Calculated properties

compound, space group, case, functional, remark, result
SrFe2As2, I4/mmm, "(101) surface, 11.3 Å film", GGA-PBE, doubtful, mean distance to the nearest neighbour 2.478 Å; distance between the film's outermost nuclei 10.23 Å; shortest distance between two atoms 2.253 Å
(0001) BaPb₃ surface, #166, 22.9 Å thick, GGA-PBEsol, -, mean distance to the nearest neighbour 3.357 Å; distance between the film's outermost nuclei 19.71 Å; shortest distance between two atoms 3.200 Å
geikielite (magnesium titanate), #148, "(0001) surface, 13.9 Å thick", GGA-PBEsol, -, mean distance to the nearest neighbour 1.893 Å; distance between the film's outermost nuclei 11.94 Å; shortest distance between two atoms 1.840 Å
rhombohedral Al4C3, R-3m, "(11-20) surface, 5.0 Å film", GGA-PBEsol, -, mean distance to the nearest neighbour 1.954 Å; distance between the film's outermost nuclei 3.529 Å; shortest distance between two atoms 1.926 Å
AlB2N3, Cm, "(010) surface, 6.6 Å film", GGA-PBE, -, mean distance to the nearest neighbour 1.536 Å; distance between the film's outermost nuclei 5.469 Å; shortest distance between two atoms 1.450 Å
(101) RbAu₄In₂ surface, #140, 9.1 Å thick, GGA-PBEsol, -, mean distance to the nearest neighbour 2.813 Å; distance between the film's outermost nuclei 8.340 Å; shortest distance between two atoms 2.661 Å
NiAgIn4, I422, "(100) surface, 10.0 Å film", GGA-PBEsol, -, mean distance to the nearest neighbour 2.655 Å; distance between the film's outermost nuclei 8.588 Å; shortest distance between two atoms 2.594 Å
(10-10) NiAs-type SnCu surface, -, 3.5 Å thick, LDA, -, mean distance to the nearest neighbour 2.504 Å; distance between the film's outermost nuclei 1.813 Å; shortest distance between two atoms 2.463 Å
wurtzite ZnS, P63mc, "(11-20) surface, 3.8 Å film", GGA-PBEsol, -, mean distance to the nearest neighbour 2.238 Å; distance between the film's outermost nuclei 2.179 Å; shortest distance between two atoms 2.238 Å
(111) beta-tungsten surface, -, 5.5 Å thick, GGA-PBEsol, -, mean distance to the nearest neighbour 2.592 Å; distance between the film's outermost nuclei 3.845 Å; shortest distance between two atoms 2.582 Å
(100) PbSnS₂ surface, #12, 8.2 Å thick, GGA-PBEsol, -, mean distance to the nearest neighbour 2.646 Å; distance between the film's outermost nuclei 6.461 Å; shortest distance between two atoms 2.605 Å
Na3VO4, I-42m, "(100) surface, 10.0 Å film", GGA-PBEsol, -, mean distance to the nearest neighbour 1.910 Å; distance between the film's outermost nuclei 8.997 Å; shortest distance between two atoms 1.700 Å
(110) Pt₂GeSi surface, #26, 9.3 Å thick, LDA, -, mean distance to the nearest neighbour 2.422 Å; distance between the film's outermost nuclei 8.573 Å; shortest distance between two atoms 2.385 Å
(110) SnSi₂ surface, #141, 5.2 Å thick, LDA, -, mean distance to the nearest neighbour 2.436 Å; distance between the film's outermost nuclei 3.316 Å; shortest distance between two atoms 2.318 Å
(001) body-centered tetragonal indium surface, -, 9.2 Å thick, GGA-PBE, -, mean distance to the nearest neighbour 3.379 Å; distance between the film's outermost nuclei 7.050 Å
(100) Nb₂Mo₃ surface, #12, 19.6 Å thick, GGA-PBE, -, mean distance to the nearest neighbour 2.688 Å; distance between the film's outermost nuclei 17.94 Å; shortest distance between two atoms 2.542 Å
rammelsbergite (NiAs2), Pnnm, "(100) surface, 7.0 Å film", LDA, -, mean distance to the nearest neighbour 2.254 Å; distance between the film's outermost nuclei 6.521 Å; shortest distance between two atoms 2.225 Å
(010) TaVP₂ surface, #44, 4.9 Å thick, GGA-PBE, -, mean distance to the nearest neighbour 2.392 Å; distance between the film's outermost nuclei 3.396 Å; shortest distance between two atoms 2.326 Å
(110) pyrite-type zinc diselenide surface, -, 4.4 Å thick, GGA-PBEsol, -, mean distance to the nearest neighbour 2.416 Å; distance between the film's outermost nuclei 4.408 Å; shortest distance between two atoms 2.396 Å
(111) β1-trinickel silicide surface, -, 4.0 Å thick, GGA-PBEsol, -, mean distance to the nearest neighbour 2.391 Å; distance between the film's outermost nuclei 1.959 Å; shortest distance between two atoms 2.391 Å
(110) PtPdGeSi surface, #26, 9.3 Å thick, GGA-PBEsol, -, mean distance to the nearest neighbour 2.440 Å; distance between the film's outermost nuclei 8.356 Å; shortest distance between two atoms 2.390 Å
(010) calcium zirconium sulfide surface, #62, 5.5 Å thick, GGA-PBEsol, -, mean distance to the nearest neighbour 2.453 Å; distance between the film's outermost nuclei 5.688 Å; shortest distance between two atoms 2.304 Å
tungstenite (tungsten disulfide), #194, "2D form, 5 ML", rev-vdW-DF2, -, mean distance to the nearest neighbour 2.416 Å; height between the outermost atoms 28.02 Å; mean spacing of the layers 6.215 Å
AlTaO4, C2/m, "(110) surface, 10.9 Å film", GGA-PBE, -, mean distance to the nearest neighbour 1.855 Å; distance between the film's outermost nuclei 9.887 Å; shortest distance between two atoms 1.804 Å
MgSn₂O₃, #12, "2D form, 2 ML", PBE+D3(BJ), -, mean distance to the nearest neighbour 2.062 Å; height between the outermost atoms 7.113 Å; mean spacing of the layers 4.689 Å
CoNiSi4, R-3m, "(11-20) surface, 5.7 Å film", GGA-PBE, -, mean distance to the nearest neighbour 2.313 Å; distance between the film's outermost nuclei 3.868 Å; shortest distance between two atoms 2.296 Å
InGaSe₂, #156, "2D form, 2 ML", PBE+D3(BJ), -, mean distance to the nearest neighbour 2.573 Å; height between the outermost atoms 13.32 Å; mean spacing of the layers 8.077 Å
(001) FeB-type titanium monosilicide surface, #62, 7.4 Å thick, LDA, -, mean distance to the nearest neighbour 2.422 Å; distance between the film's outermost nuclei 6.509 Å; shortest distance between two atoms 2.336 Å
(100) TiTaSi₂ surface, #71, 3.6 Å thick, GGA-PBE, -, mean distance to the nearest neighbour 2.557 Å; distance between the film's outermost nuclei 1.945 Å; shortest distance between two atoms 2.547 Å
(110) molybdenum surface, #229, 17.9 Å thick, GGA-PBE, -, mean distance to the nearest neighbour 2.692 Å; distance between the film's outermost nuclei 15.46 Å; shortest distance between two atoms 2.650 Å
WGeSi, -, "(010)-oriented film, ~8 Å slab cut parallel to {001} of the tetragonal parent structure, with Pd occupying the outermost Ge sites", GGA-PBE, -, mean distance to the nearest neighbour 2.621 Å; height between the outermost atoms 7.186 Å; distance from a replaced site to the nearest atom of the rest of the film 2.802 Å
(100) InGa₂As₃ surface, #119, 8.3 Å thick, GGA-PBE, -, mean distance to the nearest neighbour 2.517 Å; distance between the film's outermost nuclei 6.888 Å; shortest distance between two atoms 2.466 Å